| crystal | space group | method | density [g/cm³] | energy above competing phases [meV/atom] | cohesive energy [eV/atom] | states at Fermi level [per eV per atom] |
|---|---|---|---|---|---|---|
| Al3Fe4W | Im-3m | DFT-r2SCAN | 8.58 | 101 | 4.78 | 0.82 |